CdK₂Br₂Cl₂ [C2/m]; DD-r2SCANH; calculated electronic band gap 6.38 eV
ZrNbSe4 [I-4m2]; PET-OMAD-S (machine-learned potential); formation energy -0.90 eV per atom
AuV₂Ti [F4̄3m]; PBEsol; lowest ω_opt(Γ) (< 0 if imaginary) 176.2 cm^-1; electron-phonon coupling constant λ 0.522; electronic mean free path at T = 300 K 2.128 nm
PtSc [Cmcm]; rev-vdW-DF2; electronic DOS in a window of about ±0.2 eV centered on the Fermi energy 0.757 states/eV per atom; Fermi-surface average of vF 3.892 10⁵ m/s
Ca2Ag2Al [Immm]; SevenNet-0 (machine-learned potential) (remark: without LO-TO splitting); ω_max(Γ) 221 cm^-1
Mg3ZnO4 [Pm]; PBEsol; calculated electronic band gap 2.53 eV
B8 barium oxide; r2SCAN; orientationally averaged electronic relative permittivity εr,∞ 4.179; static refractive index n(0) averaged over directions 2.044; birefringence n∥ − n⊥ relative to the optic axis 0.046; vs measured: BaO (Fm-3m): refractive index 1.98 (at 589.3 nm, 293 K); BaO (rock-salt, Fm-3m): electronic permittivity 3.8
In₃CuAgLa [P6̄m2]; LDA; electronic DOS in a window of about ±0.2 eV centered on the Fermi energy 0.365 states/eV per atom
SnRhZrLi [F4̄3m], under biaxial strain of -1.5% in the (001) plane; LDA; calculated electronic band gap 1.39 eV
In₂Zn₂O₅ [R3m]; r2SCAN; calculated smallest direct gap 1.306 eV
CaSbS2Br [C2/m]; rev-vdW-DF2; bulk modulus 33 GPa
LiAuTe2 [P3m1]; r2SCAN; electronic DOS in a window of about ±0.2 eV centered on the Fermi energy 0.596 states/eV per atom; Fermi-surface average of vF 5.144 10⁵ m/s; isotropically averaged Drude plasma energy 3.956 eV; intraband plasma energy for polarisation parallel to the basal plane 4.774 eV; Drude ħω_p (c-axis component) 1.173 eV; directionally averaged resistivity–mean free path product 17.87 10⁻¹⁶ Ω m²
PtPdSn4 [P4/mmm]; HSE06; lowest ω_opt(Γ) (< 0 if imaginary) 67.01 cm^-1
KRbNa2S2 [P4mm]; MS2; volume per atom 26.7 Å^3/atom
AuTa₂Si [P4/mmm]; HSE06; lowest ω_opt(Γ) (< 0 if imaginary) 92.48 cm^-1
ordered KCl₀.₅Br₀.₅ [R3̄m]; PBEsol+D3(BJ); calculated smallest direct gap 4.707 eV
InLiCs₂F₆ [P3̄m1]; LDA; electron band mass 0.55 m₀
MgNb2O6 [C2/m]; r2SCAN; mh* (harmonic average over directions) 2.385 m₀
antimony trifluoride [Cmcm]; PBEsol; formation energy -2.25 eV per atom; vs measured: SbF3 (orthorhombic, Ama2): formation enthalpy -2.372 eV/atom (298 K)
PtRhIr₂ [I4̄m2]; PBEsol; electron-phonon resistivity at 300 K 7.7 μΩ cm
Fe₂CaSi₂ [I4/mmm], +2% strain applied along the [100] axis; LDA; electronic DOS in a window of about ±0.2 eV centered on the Fermi energy 0.931 states/eV per atom; spin polarization around the Fermi energy -54.21 %; maximum local spin moment 1.355 μB
Hf2PtS6 [P-3m1], -1% uniaxial strain along [11-20]; rVV10; calculated electronic band gap 0.68 eV
Cd₂CsBO₃BrCl [R3]; HSE06; volume per atom 28.2 Å^3/atom
VPd [P4/mmm]; revTPSS; electronic DOS in a window of about ±0.2 eV centered on the Fermi energy 0.910 states/eV per atom; Fermi-surface average of vF 3.953 10⁵ m/s